Computed values

With HSE, we obtain for Mg-site Sr (SrMg) in chalcopyrite magnesium silicon diphosphide (sublattice concentration 1/10) (remark: doubtful: it includes the strain energy of another functional's geometry) a substitutional energy of 0.22 eV.

Calculations on P substituting for Te in InGaSTe [P-6m2] (1 in 8) with r²SCAN+D3(BJ) yield a substitutional energy of 0.83 eV.

Calculations on In-site W (WIn) in CuAu-ordered copper indium disulfide [P-4m2] (sublattice concentration 1/8) with r²SCAN yield a substitutional energy of 2.55 eV.

Calculations on substitutional Mo (MoCu) in fcc copper (sublattice concentration 1/27) with LDA (remark: doubtful: it includes the strain energy of another functional's geometry) yield a substitutional energy of 2.28 eV.

With MACE-MPA-0 (machine-learned potential), we obtain for In-site Zn (ZnIn) in Sc4InC2S [P-6m2] (sublattice concentration 1/4) a substitutional energy of 0.71 eV.

Calculations on Al-site Be (BeAl) (site 2 of 2) in D022 niobium trialuminide (sublattice concentration 1/27) with HSE (remark: doubtful: it includes the strain energy of another functional's geometry) yield a substitutional energy of 0.90 eV.

Calculations on As substituting for O (next to 1 Sn) in Ruddlesden-Popper Ba2SnO4 [I4/mmm] (1 in 20) with GGA-PBEsol yield a substitutional energy of 6.02 eV.

Calculations on Si-site Ga (GaSi) in thortveitite-type indium pyrosilicate (sublattice concentration 1/8) with r²SCAN yield a substitutional energy of 5.91 eV.

Calculations on Ta substituting for Sn in Sr2SnO4 [P42/ncm] (1 in 4) with WC (remark: doubtful: it includes the strain energy of another functional's geometry) yield a substitutional energy of -3.62 eV.

Calculations on Pd substituting for Rh (next to 4 Mg and 4 Y) in MgY2Rh3 [P-3m1] (1 in 18) with vdW-DF2 (remark: doubtful: it includes the strain energy of another functional's geometry) yield a substitutional energy of -0.14 eV.

Calculations on Fe-site Cu (CuFe) (next to 8 Fe) in D03-ordered triiron aluminide (sublattice concentration 1/24) with r²SCAN+rVV10 (remark: doubtful: it includes the strain energy of another functional's geometry) yield a substitutional energy of 0.61 eV.

With r²SCAN-L, we obtain for Sn substituting for P in GaBPSb [P3m1] (1 in 9) (remark: doubtful) a substitutional energy of 2.21 eV.

Calculations on Ge-site Cu (CuGe) (4-fold site) in trigermanium tetranitride [I41/amd] (sublattice concentration 1/12) with GGA-PBEsol yield a substitutional energy of 4.33 eV.

With BEEF-vdW, we obtain for Y-site La (LaY) (15-fold site) in Y5Sn3 [P63/mcm] (sublattice concentration 1/20) (remark: doubtful: it includes the strain energy of another functional's geometry) a substitutional energy of 0.18 eV.

With r²SCAN, we obtain for Pd-site Re (RePd) (site 1 of 2) in D022 NbPd3 [I4/mmm] (sublattice concentration 1/27) a substitutional energy of 1.34 eV.

With GGA-PBEsol, we obtain for Ta-site Hf (HfTa) in TaWMo4Al2 [R-3m] (sublattice concentration 1/4) a substitutional energy of 0.42 eV.

With LDA, we obtain for Zn-site Al (AlZn) (site 1 of 3) in Cd3HgZn3Te7 [R3m] (sublattice concentration 1/9) (remark: doubtful: it includes the strain energy of another functional's geometry) a substitutional energy of 0.47 eV.

Calculations on In-site Zn (ZnIn) (next to 4 Sb) in In5P2AsSb2 [F222] (sublattice concentration 1/15) with HSE (remark: doubtful: it includes the strain energy of another functional's geometry) yield a substitutional energy of 0.46 eV.

With LDA, we obtain for P-site Pb (PbP) (site 2 of 2) in orthorhombic cadmium diphosphide (sublattice concentration 1/16) (remark: doubtful: it includes the strain energy of another functional's geometry) a substitutional energy of 1.72 eV.

With HSE, we obtain for Au substituting for Sn in Sr3Sn2O7 [Cmcm] (1 in 4) (remark: doubtful: it includes the strain energy of another functional's geometry) a substitutional energy of 6.93 eV.

Calculations on B substituting for Al (site 3 of 3) in InGa4Al3N8 [Cm] (1 in 9) with vdW-DF3-opt2 (remark: doubtful: it includes the strain energy of another functional's geometry) yield a substitutional energy of 2.34 eV.

Calculations on Se-site Cl (ClSe) in CdHg2S2Se [Cmc21] (sublattice concentration 1/6) with r²SCAN yield a substitutional energy of -0.21 eV.

With PET-OMat-S (machine-learned potential), we obtain for Zn-site Cd (CdZn) in Cu9Zn2Ge [P4/mmm] (sublattice concentration 1/8) a substitutional energy of 0.65 eV.

With LDA, we obtain for C-site P (PC) (site 6 of 6) in GeSi3C3Sn [P1] (sublattice concentration 1/12) (remark: doubtful: it includes the strain energy of another functional's geometry) a substitutional energy of -0.08 eV.

With rVV10, we obtain for Re substituting for In in Bi2Te3-type In2Te3 [R-3m] (1 in 14) a substitutional energy of 1.48 eV.

With revTPSS, we obtain for Hg-site Tl (TlHg) in AgHg2GaSe4 [I-42m] (sublattice concentration 1/8) (remark: doubtful: it includes the strain energy of another functional's geometry) a substitutional energy of 0.28 eV.

With r²SCAN-L, we obtain for Ga-site Pb (PbGa) in In3GaNAs3 [P1] (sublattice concentration 1/4) (remark: doubtful: it includes the strain energy of another functional's geometry) a substitutional energy of 1.21 eV.

Calculations on Sr-site Y (YSr) in SrTaNO2 [I4cm] (sublattice concentration 1/8) with HSE (remark: doubtful: it includes the strain energy of another functional's geometry) yield a substitutional energy of 0.22 eV.

Calculations on Si-site Ag (AgSi) in post-perovskite magnesium metasilicate (sublattice concentration 1/6) with HSE (remark: doubtful: it includes the strain energy of another functional's geometry) yield a substitutional energy of 11.50 eV.

With BEEF-vdW, we obtain for Se-site Sb (SbSe) in TiPt2S5Se [P3m1] (sublattice concentration 1/4) (remark: doubtful: it relaxed to a cell whose proportions differ from the given one's by over 8%) a substitutional energy of 1.63 eV.

With GGA-PBEsol, we obtain for Rb-site Cs (CsRb) (5-fold site) in Rb2SiS3 [C2/m] (sublattice concentration 1/12) a substitutional energy of -0.11 eV.

Calculations on Zn-site Au (AuZn) in Ti2CoZn [P4/mmm] (sublattice concentration 1/8) with r²SCAN (remark: doubtful: the cells may be in different spin or electronic states, so their differences needn't come from the stated change) yield a substitutional energy of -2.72 eV.